Simulation summary

* C on O's site near the interface of amorphous Al2O3 on β-Ga2O3(-201), 3.4 Å deep, β-Ga2O3 side of interface 1: DFT-r2SCAN (remark: one site in one model; one charge is only metastable; the same calculation in HSE06 missed its lab check) (-1/-2) charge transition level above the VBM of β-Ga2O3 3.17 eV
* V_O near the a-SiO2/β-Ga2O3(-201) interface, site 6.1 Å inside β-Ga2O3, measured from interface 1, coordinated by 4 Ga: HISS (remark: one site in one model; a metastable level in HSE06; not converged with the cell's size; the same calculation in HSE06 missed its lab check) (+2/+1) charge transition level above the VBM of β-Ga2O3 4.60 eV